Calculated properties

With r²SCAN+rVV10, we obtain for Ge3TeSe2 (P3m1) a calculated energy gap of 0.53 eV.
Calculations on YTa7O19 (P-6c2) with HSE06 yield a calculated energy gap of 4.83 eV.